Computed values

[DFT (r2SCAN)] cubic Ti7TaN8(111) (space group No. 225), terminated by half a layer of Ti over 4 N: surface energy averaged over both terminations = 3.09 J m⁻², mean direction-averaged surface stress (tensile positive) = -0.4 N/m
[DFT (r2SCAN)] cubic YRh3C(100) (space group No. 221), terminated by Rh2C over YRh and, on the other side, terminated by YRh over Rh2C: surface energy averaged over both terminations = 1.87 J m⁻², mean direction-averaged surface stress (tensile positive) = 3.5 N/m
[DFT (r2SCAN)] monoclinic Sc5Zr4N10(20-1) (space group No. 12), terminated by N over Sc3Zr2N3 and, on the other side, terminated by Sc2Zr2N5 over N: surface energy averaged over both terminations = 1.35 J m⁻², mean direction-averaged surface stress (tensile positive) = 3.1 N/m
[DFT (r2SCAN)] monoclinic MnV3(PO4)4(011) (space group No. 6), terminated by O over O, P, 2 O and Mn and, on the other side, terminated by O over O, P, 2 O and V: surface energy averaged over both terminations = 0.91 J m⁻², mean direction-averaged surface stress (tensile positive) = -1.2 N/m